First-principles data

* Ga-Zn-O in the amorphous phase (Ga:Zn at. ratio 1:5), Zn atom (bonded to 4 O at 1.93 to 2.07 Å), quenched sample no. 6, free of defects: r2SCAN with semicore states (remark: such values missed their lab check; a learned potential made the glass) ⁶⁷Zn NMR quadrupolar coupling parameter C_Q 15.0 MHz
* amorphous In-Zn oxide (In:Zn = 5:1), Zn atom (bonded to 4 O; to 5 O without the defect; 2.84 Å from the defect) at interstitial H (charge +1; as a hydroxyl; nearest metals In at 2.6 Å, In at 2.6 Å, In at 2.6 Å, In at 2.8 Å and Zn at 2.8 Å): r2SCAN (remark: such values missed their lab check; a learned potential made the glass; includes a lasting rearrangement of the glass) ⁶⁷Zn NMR quadrupolar coupling parameter C_Q -22.2 MHz, asymmetry η_Q of the quadrupole coupling tensor 0.25
* Ga-Zn-O in the amorphous phase (Ga:Zn at. ratio 1:2), Zn atom (bonded to 4 O at 1.91 to 2.10 Å), quenched sample no. 6, free of defects: LAK on r2SCAN geometries (remark: such values missed their lab check; a learned potential made the glass) ⁶⁷Zn NMR quadrupolar coupling parameter C_Q 18.7 MHz
* amorphous oxide with a metal composition of In:Ga:Zn = 2:3:1, Zn atom (bonded to 3 O; to 4 O without the defect; 3.59 Å from the defect) at interstitial H (charge -1; as a hydroxyl; nearest metals Ga at 2.3 Å, In at 2.7 Å, In at 2.8 Å, In at 3.1 Å and Ga at 3.2 Å): r2SCAN (remark: such values missed their lab check; a learned potential made the glass; it may ionize in a larger cell; metals trap two of the electrons, and in HSE06 such forms are almost never as stable as charge +1) ⁶⁷Zn NMR quadrupolar coupling parameter C_Q 51.4 MHz, asymmetry η_Q of the quadrupole coupling tensor 0.11
* amorphous oxide with a metal composition of In:Ga:Zn = 3:1:1, Zn atom (bonded to 5 O; to 4 O without the defect; 3.68 Å from the defect) at an O vacancy with one H 3.6 Å away (charge -1; as H on metal; the missing O was bonded to 2 In and 1 Zn; the metals nearest to the vacant site are In at 1.6 Å, In at 2.1 Å, In at 2.2 Å, Zn at 2.6 Å and Zn at 3.1 Å): LAK on r2SCAN geometries (remark: such values missed their lab check; a learned potential made the glass; it may ionize in a larger cell; metals trap two of the electrons, and in HSE06 such forms are almost never as stable as charge +1) ⁶⁷Zn NMR quadrupolar coupling parameter C_Q -15.7 MHz
* amorphous In-Zn oxide (In:Zn = 1:2), Zn atom (bonded to 5 O; 2.53 Å from the defect) at interstitial H (charge +1; as a hydroxyl; nearest metals Zn at 2.4 Å, Zn at 2.5 Å, Zn at 2.6 Å, Zn at 2.7 Å and In at 2.7 Å): HSE06 on r2SCAN geometries (remark: such values missed their lab check; a learned potential made the glass) ⁶⁷Zn NMR quadrupolar coupling parameter C_Q 22.8 MHz
* amorphous oxide with a metal composition of In:Ga:Zn = 1:4:1, Zn atom (bonded to 4 O; 3.80 Å from the defect) at interstitial H (charge +1; as a hydroxyl; nearest metals Ga at 2.4 Å, Ga at 2.6 Å, In at 2.6 Å, Zn at 2.8 Å and In at 3.3 Å): r2SCAN (remark: such values missed their lab check; a learned potential made the glass; includes a lasting rearrangement of the glass) ⁶⁷Zn NMR quadrupolar coupling parameter C_Q -20.5 MHz, asymmetry η_Q of the quadrupole coupling tensor 0.66
* amorphous In-Zn oxide (In:Zn = 1:3), Zn atom (bonded to 4 O; 3.39 Å from the defect) at an O vacancy holding one H (charge -1; as H on metal; the missing O was bonded to 2 In and 1 Zn; nearest metals Zn at 1.9 Å, In at 2.1 Å, In at 2.2 Å, Zn at 2.6 Å and Zn at 2.9 Å): HSE06 on r2SCAN geometries (remark: such values missed their lab check; a learned potential made the glass; it may ionize in a larger cell; metals trap two of the electrons, and in HSE06 such forms are almost never as stable as charge +1) ⁶⁷Zn NMR quadrupolar coupling parameter C_Q 11.1 MHz
* amorphous oxide with a metal composition of In:Ga:Zn = 1:1:4, Zn atom (bonded to 4 O at 1.89 to 2.03 Å), quenched sample no. 6, free of defects: LAK on r2SCAN geometries (remark: such values missed their lab check; a learned potential made the glass) ⁶⁷Zn NMR quadrupolar coupling parameter C_Q -18.9 MHz
* amorphous oxide with a metal composition of In:Ga:Zn = 1:3:6, Zn atom (bonded to 4 O; to 3 O without the defect; 2.73 Å from the defect) at interstitial H (charge -1; as a hydroxyl; nearest metals Ga at 2.3 Å, Zn at 2.3 Å, Zn at 2.6 Å, Zn at 2.7 Å and Zn at 2.8 Å): LAK on r2SCAN geometries (remark: such values missed their lab check; a learned potential made the glass; metals trap two of the electrons, and in HSE06 such forms are almost never as stable as charge +1) ⁶⁷Zn NMR quadrupolar coupling parameter C_Q -30.9 MHz
* amorphous oxide with a metal composition of In:Ga:Zn = 2:1:3, Zn atom (bonded to 5 O; 3.51 Å from the defect) at an O vacancy (charge 0; the missing O was bonded to 2 In and 1 Zn; nearest metals In at 1.7 Å, In at 2.2 Å, Zn at 2.4 Å, In at 3.0 Å and In at 3.1 Å): HSE06 on r2SCAN geometries (remark: such values missed their lab check; a learned potential made the glass) ⁶⁷Zn NMR quadrupolar coupling parameter C_Q 7.4 MHz
* In-Zn-O in the amorphous phase (In:Zn at. ratio 1:5), Zn atom (bonded to 4 O; 3.72 Å from the defect) at an O vacancy (charge 0; the missing O was bonded to 2 In and 2 Zn; nearest metals In at 1.2 Å, Zn at 2.0 Å, In at 2.5 Å, Zn at 2.7 Å and Zn at 3.6 Å): r2SCAN (remark: such values missed their lab check; a learned potential made the glass) ⁶⁷Zn NMR quadrupolar coupling parameter C_Q 8.8 MHz, asymmetry η_Q of the quadrupole coupling tensor 0.88